Simulation summary

According to r2SCAN meta-GGA, a neutral oxygen monovacancy in rhombohedral SrNbO$_3$ (R-3c, rhombohedral) (supercell of 40 atoms) has an average nearest-neighbor outward relaxation at the defect site of -0.047 angstrom and a maximum host-atom displacement Δr$_{max}$ of 0.217 angstrom.
At the r2SCAN meta-GGA level, a neutral Sn vacancy (site 1 of 2) in CaSn2Bi2 (Cmcm) (30-atom cell) shows an average nearest-neighbor outward relaxation at the defect site of -0.098 angstrom and a maximum host-atom displacement Δr$_{max}$ of 0.550 angstrom.
At the r2SCAN meta-GGA level, a neutral indium monovacancy (site 1 of 3) in monoclinic In$_5$GaSb$_6$ (P2, monoclinic) (supercell of 24 atoms) shows an average nearest-neighbor outward relaxation at the defect site of -0.300 angstrom and a maximum host-atom displacement Δr$_{max}$ of 0.356 angstrom.
According to r2SCAN meta-GGA, a neutral tellurium-on-titanium antisite defect in tetragonal Ti$_4$SnTe$_8$ (I-4m2, tetragonal) (supercell of 26 atoms) has an average nearest-neighbor outward relaxation at the defect site of 0.228 angstrom and a maximum host-atom displacement Δr$_{max}$ of 0.861 angstrom.
At the HSE06 hybrid DFT level, a neutral oxygen monovacancy (site 1 of 3) in orthorhombic Cs$_3$ReO$_5$ (Cmcm, orthorhombic) (supercell of 36 atoms) shows an average nearest-neighbor outward relaxation at the defect site of 0.128 angstrom and a maximum host-atom displacement Δr$_{max}$ of 0.372 angstrom.
According to r2SCAN meta-GGA, a neutral silicon-on-rhodium antisite defect in orthorhombic NbRhSi (Pnma, orthorhombic) (supercell of 24 atoms) has an average nearest-neighbor outward relaxation at the defect site of 0.091 angstrom and a maximum host-atom displacement Δr$_{max}$ of 0.131 angstrom.
According to r2SCAN meta-GGA, a neutral Ag-on-Mg antisite in MgAg5Zn (P4/mmm) (28-atom cell) has an average nearest-neighbor outward relaxation at the defect site of 0.001 angstrom and a maximum host-atom displacement Δr$_{max}$ of 0.003 angstrom.
At the r2SCAN meta-GGA level, a neutral Co-on-Cr antisite in CrCo4Ga3 (P4/mmm) (32-atom cell) shows an average nearest-neighbor outward relaxation at the defect site of -0.029 angstrom and a maximum host-atom displacement Δr$_{max}$ of 0.049 angstrom.
According to r2SCAN meta-GGA, a neutral hafnium monovacancy in orthorhombic HfMoO$_4$ (Cmmm, orthorhombic) (supercell of 24 atoms) has an average nearest-neighbor outward relaxation at the defect site of 0.249 angstrom and a maximum host-atom displacement Δr$_{max}$ of 0.322 angstrom.
According to r2SCAN meta-GGA, a neutral P-on-Au antisite (4-fold site) in Au4GeP10 (R3m) (30-atom cell) has an average nearest-neighbor outward relaxation at the defect site of 0.088 angstrom and a maximum host-atom displacement Δr$_{max}$ of 0.109 angstrom.
At the r2SCAN meta-GGA level, a neutral copper monovacancy in tetragonal Ti$_5$MoCu$_2$ (I4/mmm, tetragonal) (supercell of 32 atoms) (remark: doubtful: the result may have an error that comes from the set-up or the analysis) shows an average nearest-neighbor outward relaxation at the defect site of -0.037 angstrom.
At the r2SCAN meta-GGA level, a neutral Te vacancy (next to 1 Mg and 3 Zn) in MgZn3S2Te2 (Pm) (32-atom cell) shows an average nearest-neighbor outward relaxation at the defect site of -0.320 angstrom and a maximum host-atom displacement Δr$_{max}$ of 0.771 angstrom.